Al₁₂NiRu [Amm2], neutral Ru self-interstitial, 28-atom cell, from the pure elements / DFT-PBEsol / energy of formation: -0.33 eV
CuAgBaSb₂ [P4/nmm], neutral Sb vacancy (4-fold site), 30-atom cell, from the pure elements / DFT-HSE06 (remark: doubtful: it includes the strain energy of another functional's geometry) / energy of formation: 0.75 eV
NiCo₂Ru [P3m1], neutral Ru-on-Co antisite defect (next to 9 Co and 3 Ni), 36-atom cell, from the pure elements / PET-OMat-S (machine-learned potential) / energy of formation: 0.38 eV
ordered InAs₀.₂₅Sb₀.₇₅ [P1̄], neutral In-on-Sb antisite defect (site 1 of 2), 32-atom cell, from the pure elements / DFT-PBEsol / energy of formation: 0.01 eV
Cd2ZnSSe2 [Pm], neutral Zn vacancy (next to 2 S and 2 Se), 48-atom cell, from the pure elements / DFT-r2SCAN / energy of formation: 3.79 eV
Sc₂LuYO₆ [R3], neutral Y vacancy, 40-atom cell, from the pure elements / DFT-HSE06 / energy of formation: 13.95 eV
SnIr₂Sc₃ [P4/mmm], neutral Ir vacancy, 24-atom cell, from the pure elements / DFT-HSE06 (remark: doubtful: it includes the strain energy of another functional's geometry) / energy of formation: 2.98 eV
ordered GaP₀.₂As₀.₄Sb₀.₄ [P1], neutral interstitial Li atom, 30-atom cell, from the pure elements / DFT-PBEsol (remark: doubtful) / energy of formation: -0.18 eV
CoV₃Hf₂ [R3̄m], neutral Hf vacancy, 24-atom cell, from the pure elements / BEEF-vdW (remark: doubtful: it includes the strain energy of another functional's geometry) / energy of formation: 4.59 eV
Al₃Co₂Si [Fd3̄m], neutral Al-on-Si antisite defect, 24-atom cell, from the pure elements / DFT (LDA) (remark: doubtful: it includes the strain energy of another functional's geometry) / energy of formation: 0.20 eV
Bi₂RuSc₆ [P6̄2m], neutral interstitial H atom, 27-atom cell, from the pure elements / r2SCAN+SOC (remark: doubtful: it includes the strain energy of another functional's geometry) / energy of formation: -0.87 eV
Al₅As₃Se₃ [Pm], neutral Se vacancy (2-fold site), 33-atom cell, from the pure elements / SevenNet-l3i5 (machine-learned potential) / energy of formation: 2.65 eV
YbP [Fm3̄m], neutral Yb vacancy, 32-atom cell, Yb-rich / DFT-HSE06 (remark: doubtful: it includes the strain energy of another functional's geometry) / energy of formation: 6.05 eV
CaZr2Zn6 [P6/mmm], neutral Zn vacancy, 27-atom cell, from the pure elements / vdW-DF3-opt2 (remark: doubtful: it includes the strain energy of another functional's geometry) / energy of formation: 1.69 eV
Ti2MoCu [Fm-3m], neutral Ti vacancy, 32-atom cell, from the pure elements / PET-OMAD-S (machine-learned potential) / energy of formation: 3.06 eV
ordered Zr₀.₅Ti₀.₅NbN₂ [P3m1], neutral Ti vacancy, 32-atom cell, from the pure elements / TM (remark: doubtful: it includes the strain energy of another functional's geometry) / energy of formation: 4.14 eV
Ni₅Ir₄ [I4/mmm], neutral Ni vacancy (next to 6 Ir and 6 Ni), 27-atom cell, Ni-rich / DFT-PBEsol / energy of formation: 1.74 eV
Ti₂ZrHf₃N₆ [P4/mmm], neutral Zr-on-Ti antisite defect, 48-atom cell, from the pure elements / r2SCAN+SOC (remark: doubtful: it includes the strain energy of another functional's geometry) / energy of formation: -0.05 eV
Cs2PtH4 [P42/mnm], neutral Cs vacancy, 28-atom cell, from the pure elements / DFT-r2SCAN / energy of formation: 4.04 eV
InSc₂F₇ [Cmmm], neutral F vacancy (site 1 of 3), 30-atom cell, from the pure elements / DFT-PBEsol / energy of formation: 6.08 eV
Nb8Al [Fmmm], neutral Nb vacancy (next to 1 Al and 13 Nb), 36-atom cell, Al-rich / SG4 (remark: doubtful: it includes the strain energy of another functional's geometry) / energy of formation: 3.17 eV
SnGa₂In₂O₈ [C2/m], neutral Sn-on-Ga antisite defect, 39-atom cell, from the pure elements / r2SCAN+D3(BJ) / energy of formation: 1.70 eV
InNi₂Mg [P4/mmm], neutral Mg-on-Ni antisite defect, 32-atom cell, from the pure elements / DFT-r2SCAN / energy of formation: 0.63 eV
ordered TaMoS₁.₅Se₂.₅ [P3m1], neutral S-on-Mo antisite defect (site 1 of 2), 36-atom cell, from the pure elements / DFT-HSE06 (remark: doubtful: it includes the strain energy of another functional's geometry) / energy of formation: 6.20 eV